amorphous In-Ga-Zn-O (In:Ga:Zn = 1:1:2), Zn atom (bonded to 5 O at 1.97 to 2.26 Å), undefected host, quenched structure no. 8 by LAK on r2SCAN geometries (remark: such values missed their lab check; a learned potential made the glass) -> ⁶⁷Zn NQCC (C_Q) 28.8 MHz
amorphous In-Ga-Zn oxide (In:Ga:Zn = 2:3:1), O atom (bonded to 1 In and 2 Ga; 2.55 Å from the defect) at interstitial H (charge -1; as a hydroxyl; nearest metals Ga at 2.1 Å, Ga at 2.3 Å, In at 2.4 Å, Zn at 2.7 Å and Zn at 3.2 Å) by HSE06 on r2SCAN geometries (remark: such values missed their lab check; a learned potential made the glass; the structure isn't a minimum in HSE06; metals trap two of the electrons, and in HSE06 such forms are almost never as stable as charge +1) -> ¹⁷O NMR quadrupolar coupling parameter C_Q 6.35 MHz
ZrAl3 in Pm-3m, No. 221, carbon in an interstitial position adjacent to a vacancy on the zirconium sublattice by RPBE (remark: not checked against measurements) -> formation energy above that of the most favorable C site, at the Al-rich extreme where the formation energy of a native defect falls to zero 0.06 eV, formation energy above that of the most favorable C site, at the Zr-rich extreme where the formation energy of a native defect falls to zero 1.17 eV, relative formation energy of C (most stable site = 0) at chemical potentials midway between the two limits 0.61 eV
perovskite BaTiO3 with 2 Ba replaced by Pb in a supercell of 8 formula units, solid solution modeled by a single SQS, zero applied stress, Cm space group, a ≤ b ≤ c in pseudocubic notation by DFT (LDA) (remark: not checked against measurements; the cell is polar, so this may be a frozen ferroelectric's response; includes local shifts around the defects) -> ionic polarization calculated from formal charges 22.7 μC cm⁻²
clean rutile TiO2(110), surface O atom (bonded to Ti, and to Mo of the adsorbate; 0.7 Å above the adsorbate-free surface's top heavy atom) beside reacted MoF6 (split into F4MoO (with O from the slab, on O and Ti) and 2 × F (on Ti)), coverage = 0.87/nm2 by r2SCAN ΔSCF on r2SCAN+rVV10 geometries (remark: its lab check passed, but had no case like this; other products may be lower) -> BE(O 1s) relative to E_vac of the surface prior to adsorption (single-line experimental calibration) 536.09 eV, O 1s CLS relative to the substrate component 0.03 eV, initial-state part of BE(O 1s) − BE(substrate O 1s) -0.16 eV, relaxation contribution to the O 1s chemical shift with respect to the substrate peak 0.19 eV
low quartz (SiO2), silicon-site aluminum adjacent to silicon-site zirconium, net spin moment: 1 μB for charge 0, 0 μB for charge -1 by HISS (remark: the pair isn't bound at some charges; from an extrapolated curve; such barriers missed their lab check, and real ones can be far lower) -> ΔEb for hole capture, q = -1 (classical, from potential energy curves along the configuration coordinate) 0.17 eV
surface decomposition of NiI2* to NiI* + I* on the Al termination of NiAl(100) by rev-vdW-DF2 -> Ni-I separation at the saddle point for the dissociating bond 4.06 Å, absolute value of the transition-state imaginary frequency, frozen slab 13 cm⁻¹, q_Bader(ads) at the TS -2.59 e, ZPE correction to Ea,fwd 0.00 eV
initially bare GaN(10-10), after replacing 2 N by 3 O at 2.0 places per nm², periodic surface cell, 0.99 nm² in area by r2SCAN+rVV10 -> highest occupied state of the slab's upper half relative to the vacuum level -6.69 eV, LUMO level of the upper half of the slab relative to vacuum -4.85 eV
hydrogen-terminated germanium (111) with one Ge-H bond per top-layer atom, etch step (*Ge)3Ge(OH) + H2O(g) + H2O(g) → (*Ge)2Ge(OH)2 + *GeH + H2O(g) (H2O breaking the Ge-Ge back bond, with a second H2O as the proton's relay), simulation box with 1.25 nm² in-plane area by RPBE//r2SCAN+rVV10 (remark: r2SCAN+rVV10 missed its lab check on barriers) -> reaction barrier measured from the adsorbed initial state 3.10 eV, barrier height relative to the separated reactants 2.78 eV, backward activation energy Ea,b (adsorbed products as reference) 1.60 eV
gaseous Mo(vtms)(CO)4, name: tetracarbonyl(vinyltrimethylsilane)molybdenum by B2GP-PLYP-D3(BJ)//ωB97X-D3(BJ) (remark: not checked against measurements; a structure keeps a stray imaginary mode) -> vertical ionization potential 7.80 eV, adiabatic ionization energy 7.56 eV, vertical electron affinity EA_v 0.58 eV, adiabatic electron affinity Eea 1.54 eV
Si(110) slab with H atoms on the remaining surface sites, band of the O-H stretch of OH bonded to Si (one mode per cell) at the reacting site after the step H2O(g) → OH* + H* (at two bonded surface atoms (bare Si and bare Si)), computational cell 1.3 nm² in area by DFT-PBEsol (remark: not checked against measurements; the product may have lower forms) -> integrated IR absorption intensity per cell, polarised along the surface normal 0.0 km/mol
polar orthorhombic (Pca21) ZrO2 with Sn on 6.25% of the cation sites, (001) film at 0% biaxial strain, one quasi-random Zr30Sn2O64 cell, uniform polarization reversal with the polar and spacer layers swapping roles by r2SCAN+rVV10 (remark: not checked against measurements) -> ferroelectric switching barrier 39.2 meV per formula unit, energy of the polarization-reversed state with respect to the starting state, for a fixed dopant arrangement 0.0 meV per formula unit, ½ΔP on switching, c-axis component 51.5 μC cm⁻²
Cu in Fm-3m, No. 225, open [11-2] step on the (111) surface, not reconstructed, height of one monolayer by LDA on rescaled PBEsol geometries (remark: not checked against measurements; fitted to a few narrow terraces) -> step interaction parameter A (E_int/L = A/w² for step length L and terrace width w) 115 meV Å
HfO2 in Pca21, No. 29, hafnium-site yttrium adjacent to hydrogen in an interstitial position, charge -2, C1 symmetry, local vibrational mode: the 2nd highest of 3 by RPBE at r2SCAN's lattice -> harmonic wavenumber for a supercell of 96 lattice sites with single-k-point sampling 1244 cm⁻¹
extra O atom at an interstitial site near the amorphous ZrO2/amorphous Al2O3 interface, 0.2 Å into the amorphous Al2O3 from interface 2, bonded to 1 Al + 1 O + 2 Zr at charge 0, bonded to 1 Al + 2 Zr at charge -2, Fermi level at the VBM of amorphous ZrO2, against O2 molecules by HISS (remark: one site in one model; not converged with the cell's size; not checked against measurements) -> ΔEf, charge state -2 5.91 eV
ZrB2 in P6/mmm, Cl trapped at a vacancy of B, Cl next to 3 B and 6 Zr by PBEsol on rescaled r2SCAN geometries (remark: not checked against measurements) -> vacancy trapping energy of interstitial chlorine neglecting zero-point energy (positive when trapping is favorable) 6.78 eV, vacancy trap binding energy for the chlorine interstitial (attraction positive, r2SCAN ZPVE included) 6.84 eV
amorphous In-Ga-Zn-O (In:Ga:Zn = 1:3:6), O atom (bonded to 2 Ga and 1 Zn at 1.82 to 1.98 Å), undefected host, quenched structure no. 8 by LAK on r2SCAN geometries (remark: such values missed their lab check; a learned potential made the glass) -> ¹⁷O NMR quadrupolar coupling parameter C_Q 5.09 MHz
reaction Rh(CH2CHCH2)* → Rh* + CH2CHCH2* on Al/Rh-terminated RhAl(110) precovered with 3.0 I per nm², slab area 1.01 × 10⁻¹⁴ cm² per cell by r2SCAN+rVV10//rev-vdW-DF2 (remark: this method puts whole depositions too far uphill) -> reaction energy at infinite separation of the adsorbed species 0.30 eV
initially bare Al(111), then modified (added Cl: 4.8 per nm²), recoil ejection of AlCl from the surface, kick along the outward normal to the group fragment of 1 Al and 1 Cl as a whole, which has 3 Al-Cl bonds to the surface and whose Al lies 2.08 Å below the highest atom, 0.83 nm² cell at 0 K by r2SCAN molecular dynamics (remark: not checked against measurements) -> estimated kinetic energy of outward center-of-mass motion of escaped AlCl3 for a recoil of 6.75 eV 0.13 eV, estimated kinetic energy of outward center-of-mass motion of escaped AlCl3 for a recoil of 8.378 eV 0.14 eV
amorphous In-Ga-Zn-O (In:Ga:Zn = 2:1:3), O atom (bonded to 1 In, 1 Ga and 1 Zn; 3.25 Å from the defect) at interstitial H (charge -1; as a hydroxyl; nearest metals Zn at 2.5 Å, Zn at 2.6 Å, In at 2.8 Å, Ga at 3.0 Å and In at 3.2 Å) by DFT-r2SCAN (remark: such values missed their lab check; a learned potential made the glass; it may ionize in a larger cell; metals trap two of the electrons, and in HSE06 such forms are almost never as stable as charge +1; includes a lasting rearrangement of the glass) -> ¹⁷O NMR quadrupolar coupling parameter C_Q 5.04 MHz, η (EFG) 0.56
OH,H-passivated GaAs(110) (1 OH per outermost Ga, 1 H per outermost As), recoil ejection of OH from the surface, OH launched as a whole along the outward normal, its O having 1 bond to surface Ga and lying 0.49 Å below the outermost atom, 1.35 nm² surface cell, T = 0 K by PBEsol on r2SCAN geometries (remark: not checked against measurements) -> energy cost of removing a neutral OH group with both fragment and surface held rigid 4.56 eV
substrate-free HfO2 film with a thickness of 6 cation layers, cut parallel to the (010) plane of the polar Pca21 crystal, polar along c, 2×1 lateral cell, bare faces, 2 Al for Hf with 1 O vacancy per 53 Å², dopants in the innermost layers by one-shot HSE06 on r2SCAN+rVV10 orbitals and geometries (remark: not checked against measurements; the doped film is only metastable; the k-mesh can miss a band edge) -> ionization energy of the face with the higher pre-doping vacuum level 8.93 eV, ionization potential, face with the lower vacuum level before doping 8.65 eV, χ, face with the higher vacuum level pre-doping 3.78 eV, electron affinity at the face with the lower vacuum level before doping 3.50 eV, calculated electronic band gap (counting any surface states) 5.15 eV
gas-phase reaction Ru(C2H5)Cp(CO)2 + Si(OH)3(Si(OH)3) → Ru(Si(OH)3)(C2H5)(CO)2 + Si(OH)3(cyclo[CHCHCHCHCH]), second reactant: a molecular model of an oxygen vacancy, which is an Si-Si bond; surface modeled: silica by ωB97X-D3(BJ) -> singlet TS entropy with respect to the isolated reactants (step 1 of 2, 298 K, 1 bar) -233.2 J/(mol K), ZPE contribution to ΔH‡ referenced to infinitely separated reactants (singlet channel, step 1 of 2) 8.2 kJ/mol
AlAs, vacancy on the aluminum sublattice, total magnetic moment 2 μB for q = +1 and 3 μB for q = 0, metastable configuration at q = +1 by HISS (remark: the same atoms are lower as another defect; may be a broken-symmetry spin state; the spin is unsure) -> ΔQ (+1/0) 3.93 amu^½ Å, largest single-atom relaxation between charge states +1 and 0 0.22 Å